Calculated properties

We ran r²SCAN+rVV10 on orthorhombic ZnBr2 (zinc bromide) (Ibam, No. 72) (temperature: 300) and found that its κ_L along the highest-κ direction at room temperature (r2SCAN, BTE) is 2.38 W/(m K), its Tr(κ_L)/3 of the isotopically pure material at room temperature (BTE, r2SCAN functional) is 1.08 W/(m K), its 4ph scattering rate Γ_4ph normalised by the total rate for heat-carrying modes at room temperature (BTE with r2SCAN force constants) is 29.9 % and its Λ at κ_cum/κ_L = 0.5 (r2SCAN phonon BTE, 300 K) is 6.1 nm.